Simulation summary

r2SCAN molecular dynamics gives the recoil ejection of AlF from the surface of (111) surface of aluminum, initially bare, with 10.9 fluorine atoms added per square nanometer (AlF incl. shared ligands, outward surface-normal recoil of 4.375 eV (one trajectory), 6 Al-Al and 1 F-Al surface bonds, Al 4.28 Å below the top atom, 0.83 nm² cell, 0 K) a kinetic energy of the AlF along the normal (at 220.71 fs) of 0.18 eV, a kinetic energy of the AlF along the normal (at 282.82 fs) of 0.14 eV, a kinetic energy of the AlF along the normal (at 351.47 fs) of 0.11 eV and a kinetic energy of the AlF along the normal (at 429.93 fs) of 0.09 eV.